First-principles data

Calculations on Cr2AlC MAX phase with r2SCAN yield a N(E) within ~0.2 eV of E_F of 0.726 states/eV per atom.
Calculations on TaVN2 [Imm2] with PBEsol (remark: doubtful) yield a N(E) within ~0.2 eV of E_F of 0.096 states/eV per atom.
Calculations on RuIrSi4 [P4/mmm] (under biaxial strain of +1% in the (110) plane) with PBE yield a N(E) within ~0.2 eV of E_F of 0.563 states/eV per atom, a strain energy of 0.815 meV/atom and a ⟨σ_∥⟩ (tension positive) of 0.926 GPa.
Calculations on ScTaAl2 [Pmn21] (+2% biaxial strain in the (001) plane) with LAK yield a N(E) within ~0.2 eV of E_F of 0.519 states/eV per atom.
With PBEsol, we obtain for Cu2AuAl [F-43m] a N(E) within ~0.2 eV of E_F of 0.262 states/eV per atom and a Fermi-surface average of v_F of 12.24 10⁵ m/s.
With PBE, we obtain for TaRuRhCo [Pmmm] a N(E) within ~0.2 eV of E_F of 0.887 states/eV per atom and a Fermi-surface average of v_F of 3.848 10⁵ m/s.
Calculations on NiBi2 [C2/m] with PBE yield a N(E) within ~0.2 eV of E_F of 0.484 states/eV per atom.
Calculations on PtCoSi4 [R-3m] with PBE yield a N(E) within ~0.2 eV of E_F of 0.185 states/eV per atom.